| Formula | System | Method | Remark | O K-edge XAS onset shift vs. the same atom without the defect (mean of the 3 sites with 1 Ga and 2 Zn nearest neighbors) [eV] | O K-edge XAS onset shift vs. the same atom without the defect (mean of the 3 sites with 2 In and 1 Ga nearest neighbors) [eV] | Shift of the O K-edge absorption onset relative to the same atom without the defect, mean over the 3 sites bonded to 2 In, 1 Ga and 1 Zn [eV] | O K-edge XAS onset shift vs. the same atom without the defect (mean of the 4 sites with 2 In and 1 Zn nearest neighbors) [eV] | O K-edge XAS onset shift vs. the same atom without the defect (mean of the 3 sites with 2 In and 2 Zn nearest neighbors) [eV] | Shift of the O K-edge absorption onset relative to the same atom without the defect, mean over the 5 sites bonded to 1 In, 1 Ga and 1 Zn [eV] |
|---|---|---|---|---|---|---|---|---|---|
| low-density amorphous structure of InGaZnO4 at 5.24 grams per cubic centimetre | O atom (of those within 4 Å) whose 1s level changes most at an O vacancy (charge +2) | LAK with a full core hole on r²SCAN geometries | such values missed their lab check; a learned potential made the glass; some sites aren't minima in HSE06; most sites include a lasting rearrangement of the glass | -0.73 | -0.23 | -0.22 | -0.25 | 0.24 | 0.05 |